Computed values

Q: What does r2SCAN give for a neutral vacancy on the silicon sublattice (V_Si) (site 1 of 2) in YSi2TaO8 (space group I-4m2, no. 119) (36-atom cell, from the pure elements)?
A: The defect formation energy is 11.70 eV.

Q: What does r2SCAN+rVV10 give for a neutral vacancy on the selenium sublattice (V_Se) (site 2 of 3) in TiZrSe3Te (space group Pm, no. 6) (24-atom cell, from the pure elements) (remark: doubtful: it includes the strain energy of another functional's geometry)?
A: The defect formation energy is 2.49 eV.